Computed values

We ran DFT-HSE06 on Sn1 Te3(110) surface in P4/mmm (9.4 Å thick film) and found that its density of states within about 0.2 eV of the Fermi level is 0.319 states/eV per atom. We ran DFT-r2SCAN on a neutral Ca vacancy (VCa) (14-fold site) in Ca3 Pd2 Sn3 in P-1 (32-atom host supercell) and found that its mean outward shift of the defect site's first shell of neighbours is -0.038 Å and its largest shift of a host atom is 0.226 Å. We ran SevenNet-l3i5 (machine-learned potential) on Co1 Ni2 Ta1 in I-4m2 (remark: without LO-TO splitting) and found that its top optical phonon is 233 cm-1. When a neutral Cd antisite on the As site (CdAs) in cadmium tin arsenide (CdSnAs₂) in P-4m2 (32 atoms per supercell, pure elements as reference) is calculated with DFT-r2SCAN (remark: doubtful), the defect formation energy is 1.34 eV.